First-principles data

amorphous indium gallium zinc oxide with an atomic ratio of In:Ga:Zn = 1:2:1, O atom (neighbours Ga at 1.85 Å (which has 4 O), Zn at 1.91 Å (4 O), In at 2.15 Å (6 O)), undefected host, quenched structure no. 1, broadening width 1 eV, energies corrected to reproduce the experimental peak in ZnO by LAK with a full core hole on r2SCAN geometries (remark: such values missed their lab check; a learned potential made the glass) → E_onset (O K-edge, σ = 0.25 Mb) 532.41 eV, centroid energy of the O K-edge absorption spectrum between 528 and 548 eV 538.17 eV, oxygen K-edge absorption peak energy (1st of 3 peaks) 534.1 eV, O K-edge NEXAFS peak energy (2nd peak out of 3) 536.0 eV, O K-edge XANES peak position (peak 3 of 3) 543.5 eV
amorphous In-Ga-Zn oxide (In:Ga:Zn = 4:2:3), O atom (neighbours Zn at 1.96 Å (which has 4 O), Ga at 2.02 Å (3 O), Zn at 2.06 Å (4 O), In at 2.09 Å (6 O); 3.17 Å from the defect) at an O vacancy holding one H (charge -1; as H on metal; the missing O was bonded to 1 In, 1 Ga and 1 Zn; nearest metals Ga at 1.4 Å, In at 1.8 Å, Zn at 2.2 Å, In at 3.2 Å and Zn at 3.3 Å) by HSE06 ΔSCF on r2SCAN geometries (remark: not checked against measurements; a learned potential made the glass; it may ionize in a larger cell; metals trap two of the electrons, and in HSE06 such forms are almost never as stable as charge +1; without the cell's charged background, about 0.2 eV higher per unit of positive charge) → O 1s core-level binding energy shift relative to the O average in the defect-free film -0.17 eV
Si in place of one Co atom 3.0 Å below the Co/Si-terminated CoSi(100) surface by BEEF-vdW on rescaled rev-vdW-DF2 geometries (remark: the same calculation in rev-vdW-DF2 missed its lab check on pure metals; metastable, as a structure with a displaced host atom lies lower) → segregation energy E_seg with respect to the same type of site at a depth of 4.3 Å (negative if this site is favoured) -0.44 eV
amorphous indium gallium zinc oxide with an atomic ratio of In:Ga:Zn = 3:2:1, O vacancy (charge +1; the missing O was bonded to 3 In; nearest metals In at 2.1 Å, In at 2.4 Å, In at 3.2 Å, In at 3.3 Å and Ga at 3.5 Å) by HSE06 hybrid DFT (remark: not checked against measurements; a learned potential made the glass; it may ionize in a larger cell) → relative energy referenced to the average of the two adjacent charge states (if positive, not stable at any Fermi level) 0.62 eV
aqueous conversion of [WO(C2H2O3)(OH)2(H2O)] (octahedral, singlet, ligand bound by 1 alcohol O and 1 carboxyl O) to [WO2(C2H3O3)(OH)(H2O)] (octahedral, singlet, ligand bound by 1 alcohol OH and 1 carboxyl O, protonated at coordinated alcohol O), balanced by liquid water; ligand, in any protonation state: glycolate by ωB97M-V/SMD//B3LYP-D4 with 12 explicit outer waters and a learned potential's vibrations (remark: not checked against measurements; unsure by about 10 kJ/mol) → standard ΔG at 25 °C 4.0 kJ mol⁻¹
aqueous cleavage of the In-N bond of [In(OH)3-NH2]⁻ (a cluster model of InN in an alkali) by H2O2 (keeping its O-O bond), 3 additional explicit water molecules, 1 M etchant, pathway in which the metal first binds the incoming group by LC-ωPBE-D3(BJ)/SMD//B3LYP-D4 (remark: this method missed its lab check; the change with temperature is unreliable; the metal has fewer neighbors than in many solids, so may react far more easily than its film; the metal may hold too few waters; ωB97M-V's barriers on metals are below measured ones) → log₁₀(k_TST/s⁻¹) per bond (80 °C, [etchant] = 1 M) 7.5
D022 Al3Ti(112) with one adsorbed N atom per cell, 110 Å² surface cell by r2SCAN meta-GGA → mean Al-N bond length between added atoms and substrate 1.87 angstrom, mean Ti-N bond length between added atoms and substrate 1.83 angstrom
AlPt3 (space group #127) by rev-vdW-DF2 → enthalpy of formation at 298 K (harmonic approximation) -0.697 eV atom⁻¹
gas-phase DI channel e⁻ + ReOCl3 → 2e⁻ + ReOCl2⁺ + Cl by r2SCAN-D4//ωB97X-D3(BJ) (remark: not checked against measurements; a ground state's spin is unsure) → thermochemical onset at 0 K 12.17 eV
C (space group Fd-3m), slip by 1/6[11-2] on (111), in the glide set, under 2% tensile biaxial strain in the plane by PBEsol on r2SCAN geometries (remark: not checked against measurements) → γus (normal relaxation only) 5013 mJ/m², GSFE at full slip (normal relaxation only) 362 mJ/m²
Si-terminated tetragonal WSi2(112) with an adlayer of W atoms, A = 1.24 nm² by rev-vdW-DF2 (remark: not checked against measurements; lies above a mixture of thinner and denser layers in rev-vdW-DF2) → average formation energy per adsorbate at a coverage of 4.8 nm⁻², relative to bulk W 1.17 eV
aqueous cleavage of the B-O bond of [B(OH)F2-OSiH3]⁻ (a cluster model of borosilicate glass) by H3PO4, 1 M etchant, +3 explicit H2O, dissociative route by LC-ωPBE-D3(BJ)/SMD//B3LYP-D4 (remark: this method missed its lab check; the change with temperature is unreliable; rough, as its top isn't a saddle) → log₁₀(k_TST/s⁻¹) per bond (80 °C, [etchant] = 1 M) 1.5, log₁₀(k_TST/s⁻¹) per bond (160 °C, [etchant] = 1 M) 1.8